Computed values

[HSE06-D3(BJ)//r2SCAN+rVV10] clean Ge(001)-2×1, strained by −1.5% in its plane, reaction GeH4(g) → GeH3* + H* (dissociative adsorption) at the two atoms of one dimer (bare Ge and bare Ge), 2.48 nm² cell (remark: r2SCAN+rVV10 missed its lab check on barriers): activation energy with respect to the adsorbed reactant = 0.75 eV, TS energy vs. separated reactants = 0.25 eV, ΔE‡_rev = 1.98 eV, overall activation energy, largest rise from any state to a later one = 0.75 eV
[LAK on r2SCAN geometries] amorphous In-Ga-Zn-O (In:Ga:Zn = 1:1:2), Zn atom (bonded to 4 O at 1.87 to 2.17 Å), undefected host, quenched structure no. 1 (remark: such values missed their lab check; a learned potential made the glass; the sign means little, as η is near 1): ⁶⁷Zn quadrupole coupling constant (C_Q) = 29.2 MHz
[HSE06 on r2SCAN geometries] amorphous In-Ga-Zn-O (In:Ga:Zn = 4:2:3), O atom (bonded to 1 In, 1 Ga and 2 Zn; 3.80 Å from the defect) at interstitial H (charge +1; as a hydroxyl; nearest metals Ga at 2.5 Å, In at 2.5 Å, In at 2.6 Å, Ga at 2.7 Å and In at 2.8 Å) (remark: such values missed their lab check; a learned potential made the glass): ¹⁷O quadrupolar coupling constant C_Q = -2.75 MHz
[r2SCAN+rVV10] unsupported (112) nanosheet comprising 8 cationic layers of t-ZrO₂ (P42/nmc), HCl adsorbed on both surfaces at 3 per 37 Å² each, indexed to lattice parameters 3.6, 3.6 and 5.2 Å (remark: the same calculation in HSE06 missed its lab check; it may have no barrier to the lower form; sensitive to the arrangement of H; only metastable; the k-mesh can miss a band edge): ionization energy (IE) from the bulk VBM to the mean vacuum level of the two faces = 8.79 eV
[r2SCAN] symmetric [1-10] tilt boundary Σ19 (116) with Ta solute in its core in body-centred cubic Mo, number of solute atoms per unit GB area = 1.63 nm⁻² (remark: this method missed its lab check): segregation energy at the most stable site, relative to the most stable site in bulk Mo (negative = bound) = -0.21 eV
[transition-state theory on optB88-vdW//r2SCAN+rVV10] amorphous MoO3 with 4.1 OH per nm² (a model of molybdenum's native oxide), reaction Ru(dmpd)2 → Ru(dmpd)* + dmpd* (Ru(dmpd)2 = bis(2,4-dimethylpentadienyl)ruthenium), 1.46 nm² cell, gas at 10 Pa (remark: r2SCAN+rVV10 missed its lab check on sticking probabilities; a structure isn't fully relaxed; from a constrained structure, not a true saddle; includes a surface proton's move; its electronic state is in doubt; one patch of a glass that a learned potential made; the product can fall back, so it assumes a further step that takes 1 s; with estimated vibrations): base-10 logarithm of the per-site net rate in s⁻¹ at 150 °C, assuming no competing reactions = -18.9, base-10 logarithm of the per-site net rate in s⁻¹ at 250 °C, assuming no competing reactions = -16.0, base-10 logarithm of the per-site net rate in s⁻¹ at 350 °C, assuming no competing reactions = -16.3, base-10 logarithm of the per-site net rate in s⁻¹ at 450 °C, assuming no competing reactions = -16.5
[ωB97M-V/SMD//B3LYP-D4] Si–N bond rupture upon H₃PO₄ attack on the silicon nitride model compound Si(NH₂)₂F-NHSiH₃ in aqueous media, associative pathway, 4 additional explicit waters, etchant concentration 1 mol/L (remark: this method missed its lab check): Gibbs free energy change for forming the third intermediate (adduct) from the isolated reactants at 25 °C = -57.6 kJ/mol, ΔG(INT4) vs. separated reactants (adduct, 25 °C) = -60.9 kJ/mol, TS5 Gibbs energy minus the sum of the isolated reactant Gibbs energies (2 H transfers, T = 25 °C) = -46.2 kJ/mol, Gibbs energy change from the separated reactants to the fifth intermediate (adduct) at 25 °C = -90.6 kJ/mol, Gibbs energy ΔG of transition state 6 (silicon–nitrogen bond cleavage) at 25 °C referenced to the reactants at infinite separation = -56.0 kJ/mol, relative Gibbs energy of the post-reaction complex (25 °C, separated reactants as zero) = -93.8 kJ/mol
[r2SCAN] wurtzite AlN (space group P63mc), Ti on Al's site next to interstitial H, charge 0, atom: Ti with 1 H at 1.72 Å and 4 N at 1.94 to 2.05 Å, part of the defect: ground-state Bader charge of Ti = 1.98 e
[r2SCAN] interstitial O at the Σ9 (221)[1-10] symmetric tilt grain boundary in CsCl-type NiAl, lowest-energy interstitial site, one solute atom per 0.74 nm² (remark: not checked against measurements): ΔE for moving the solute from an interstitial site in bulk NiAl to the segregation site (negative = downhill) = -2.00 eV
[rev-vdW-DF2] pristine (111) facet of Cu, ordered monolayer of the thiol C12H26S (R-SH → RS* + ½ H2, R = dodecyl), molecular coverage 4.55 nm⁻², 1 per periodic cell (remark: this kind of calculation missed its lab check; without the metal adatoms that real thiolates bind): z_max(molecules) − z_max(uncoated surface), excluding H atoms = 14.2 Å
[optB88-vdW//rev-vdW-DF2] the reaction CH3CH2CH2CH2* → CH3CH2CHCH2* + H* on Ir(211) (remark: not checked against measurements): reaction energy relative to isolated adsorbed species, without coadsorbate interactions = -0.76 eV
[r2SCAN on HSE06 geometries] sapphire (alumina), Cu replacing Al, charge +1, spin 1/2, about C1 symmetry, nucleus: Cu with 6 O at 1.86 to 1.99 Å, part of the defect and with the most spin (remark: transition-metal guests' couplings missed their lab check; the orbital term is left out, and may be large): ⁶³Cu anisotropic HFCC T with A∥ = A_iso + 2T = -143 MHz
[r2SCAN+rVV10//rev-vdW-DF2] elementary step *H₂O + *O → 2 *OH over W(110) (remark: not checked against measurements): reaction energy relative to isolated adsorbed species, without coadsorbate interactions = -0.12 eV
[PBEsol] YGe3 (space group Cmcm), r2SCAN structure, axes c < a < b: Sharvin conductance per unit area through the (111) plane = 0.531 ×10¹⁵ S/m²
[rev-vdW-DF2] CO adsorbed on CO-covered Rh(211) (initial coverage 5.6 per nm²), 1.07 nm² of surface per periodic cell (remark: this method missed its lab check on clean surfaces): adsorption energy E_ads (negative = bound) = -1.91 eV, adsorption energy difference from the bare surface (positive if weaker) = 0.26 eV
[B2GP-PLYP-D3(BJ)//ωB97X-D3(BJ)] gas-phase dissociative electron attachment e⁻ + SiMe(NH2)3 → SiMe(NH2)2 + NH2⁻ (remark: not checked against measurements): thermodynamic energy threshold E_thr at 0 K = 4.06 eV